Calculated properties

When In4AlP5 (space group I-4) is calculated with PBE, the hole mass (harmonic mean over directions) is 0.171 m_e, the shear modulus (Hill average) is 34.43 GPa, the Young's modulus (Hill average) is 87.45 GPa, the elastic constant C11 is 102.0 GPa and the elastic constant C12 is 40.06 GPa.
When ordered Na0.25Li0.75H2OCl (space group C2/m) is calculated with r2SCAN (remark: doubtful), the hole mass (harmonic mean over directions) is 1.747 m_e.
We ran PBE on LuAl3O6 (space group Cm) and found that its hole mass (harmonic mean over directions) is 3.550 m_e.
When ordered In0.5Ga0.25Al0.25Sb (space group I-42m) is calculated with r2SCAN, the hole mass (harmonic mean over directions) is 0.077 m_e.
When a 2D form of Hf3S5Se (space group R3) (2 layers) is calculated with r2SCAN+D3(BJ), the hole mass (harmonic mean over directions) is 0.267 m_e.
When pyrite-type magnesium ditelluride (space group Pa-3) is calculated with PBE, the hole mass (harmonic mean over directions) is 0.565 m_e.
When alpha-Ga2O3 (space group R-3c) is calculated with PBEsol, the hole mass (harmonic mean over directions) is 1.415 m_e.
When a 2D form of α-germanium monoselenide (2 layers) is calculated with PBE (remark: doubtful), the hole mass (harmonic mean over directions) is 0.215 m_e.
When Sb2OS2 (space group C2/m) is calculated with rev-vdW-DF2, the hole mass (harmonic mean over directions) is 1.172 m_e.
We ran PBE on YScAl2O6 (space group R32) and found that its hole mass (harmonic mean over directions) is 0.952 m_e and its highest zone-centre vibration of the computed cell is 739.0 cm⁻¹.
We ran mBJ on ordered In0.5Ga0.5AlO3 (space group Cm) and found that its hole mass (harmonic mean over directions) is 3.106 m_e.
We ran r2SCAN on ordered NaAl0.5In0.5Si2O6 (space group C2) and found that its hole mass (harmonic mean over directions) is 2.683 m_e.
When ordered CdTe0.75S0.25 (space group P-43m) is calculated with PBE, the hole mass (harmonic mean over directions) is 0.145 m_e, the shear modulus (Hill average) is 13.57 GPa, the Young's modulus (Hill average) is 36.47 GPa, the energy of mixing from CdTe and CdS in the F-43m structure is 26.12 meV/atom, the Poisson's ratio (Hill average) is 0.344 and the longitudinal speed of sound in a polycrystal is 3.260 km/s.
We ran PBEsol on ordered Cs1.5K4.5ZnSe4 (space group Cm) and found that its hole mass (harmonic mean over directions) is 2.464 m_e.
When CdZn4Se5 (space group Cm) is calculated with r2SCAN+rVV10, the hole mass (harmonic mean over directions) is 0.376 m_e.
When ordered MoS1.25Te0.5Se0.25 (space group Pm) is calculated with PBE+D3(BJ), the hole mass (harmonic mean over directions) is 0.916 m_e and the energy of mixing from Mo4S5Se3 and Mo4S5Te3 in the Pm structure is -7.503 meV/atom.